{"compound": "SiO2", "space_group": "C222_1, #20", "system": "applied [100]–[010] shear of +3.6%", "method": "r²SCAN", "mean distance to the closest neighbouring atom [Å]": 1.607, "shortest O nearest-neighbour distance [Å]": 1.602, "maximum first-shell bond length around oxygen [Å]": 1.615}
{"compound": "Cd2GeO4", "space_group": "C2/m, #12", "system": "using the Cd2HfO4 cell parameters", "method": "GGA-PBEsol", "remark": "without LO-TO splitting", "top zone-centre optical mode [cm^-1]": 614}
{"compound": "Mo3WS12", "space_group": "P4, #75", "method": "LDA", "remark": "doubtful: it includes the strain energy of another functional's geometry", "E_mix (ref. WS3 and MoS3, both P4/ncc) [meV atom⁻¹]": -0.150}
{"compound": "V2CGe MAX phase", "system": "at 9 GPa", "method": "r²SCAN", "volume [Å³ per atom]": 11.3}
{"compound": "MgZrTiO5", "space_group": "Cmc2_1, #36", "system": "at 8 GPa", "method": "GGA-PBEsol", "volume [Å³ per atom]": 11.8}
{"compound": "CrAg8", "space_group": "I4/mmm, #139", "method": "HSE", "electronic density of states near the Fermi level (within about 0.2 eV) [states/eV per atom]": 0.236, "spin polarization near EF [%]": -10.97, "maximum spin magnetic moment on a single atom [μ_B]": 4.281}
{"compound": "Ir4P4Te3S", "space_group": "R3, #146", "system": "+1.5% (0001) biaxial strain", "method": "r²SCAN", "strain-induced change in total energy [meV atom⁻¹]": 7.238, "half-trace of the in-plane stress tensor (compression negative) [GPa]": 4.232}
{"compound": "LaLuSi2O7", "space_group": "C2, #5", "system": "using the YLuSi2O7 cell parameters", "method": "r²SCAN", "calculated Eg^dir [eV]": 5.532}
{"compound": "TaSi5C6", "space_group": "P3m1, #156", "method": "MS-B86bl", "electronic density of states near the Fermi level (within about 0.4 eV) [states/eV per atom]": 0.169}
{"compound": "Ti4CoAg", "space_group": "P4/mmm, #123", "method": "LDA", "total magnetic moment per atom [Bohr magnetons per atom]": 0.00}
{"compound": "Al5P2As3", "space_group": "I-4m2, #119", "system": "at 3 GPa", "method": "MVS", "calculated Eg [eV]": 2.01}
{"compound": "KLiZnTe2", "space_group": "P3m1, #156", "method": "r²SCAN", "remark": "without LO-TO splitting", "top zone-centre optical mode [cm^-1]": 335}
{"compound": "VNi2Zn", "space_group": "P4/mmm, #123", "system": "using the VRu2Zn cell parameters", "method": "LDA", "electronic density of states near the Fermi level (within about 0.2 eV) [states/eV per atom]": 1.336, "average electron speed at the Fermi level [10⁵ m/s]": 2.121, "spin polarization near EF [%]": 14.09, "maximum spin magnetic moment on a single atom [μ_B]": 0.599}
{"compound": "Hg5SSe4", "space_group": "I-4m2, #119", "system": "using the Cd5SSe4 cell parameters", "method": "r²SCAN", "mean distance to the closest neighbouring atom [Å]": 2.625, "average Hg-site bond length (4 nearest neighbors) [Å]": 2.634}
{"compound": "LaAg2SnGe", "space_group": "I4mm", "method": "HSE", "heat of formation [eV per atom]": -0.51}
{"compound": "CaYSe2", "space_group": "R-3m", "method": "r²SCAN", "heat of formation [eV per atom]": -2.16}
{"compound": "Cu2Ga2Se3Te", "space_group": "C2, #5", "method": "r²SCAN", "lowest ω_opt(Γ) (< 0 if imaginary) [cm^-1]": 63.12}
{"compound": "Cd3HgZn2Te5Se", "space_group": "Cm, #8", "method": "HSE", "mean separation ⟨d⟩ between tellurium and its 4 closest neighbors [Å]": 2.774, "mean separation ⟨d⟩ between selenium and its 4 closest neighbors [Å]": 2.653}
{"compound": "In4Al2P3Sb3", "space_group": "P3m1, #156", "method": "GGA-PBEsol", "polycrystalline shear modulus in the Voigt-Reuss-Hill approximation [GPa]": 27.11, "E_VRH [GPa]": 70.09, "elastic constant C11 [GPa]": 97.04, "elastic constant C12 [GPa]": 39.00, "elastic constant C13 [GPa]": 31.67, "elastic constant C33 [GPa]": 107.8}
{"compound": "PdPtAgS3", "space_group": "C2/m, #12", "method": "optB88-vdW", "volume [Å³ per atom]": 18.8}
{"compound": "InAl3N3P", "space_group": "Amm2, #38", "system": "using the GaAl3N3P cell parameters", "method": "HSE", "electronic density of states near the Fermi level (within about 0.2 eV) [states/eV per atom]": 0.037}
{"compound": "AsSO3F", "space_group": "P2_1/m, #11", "method": "HSE", "calculated Eg [eV]": 5.46}
{"compound": "Ti4GeC2S", "space_group": "P-6m2, #187", "method": "HSEsol", "calculated Eg [eV]": 0.00}
{"compound": "WTiSi2", "space_group": "Imm2, #44", "method": "vdW-DF-cx", "remark": "doubtful: it includes the strain energy of another functional's geometry", "heat of formation [eV per atom]": -0.34}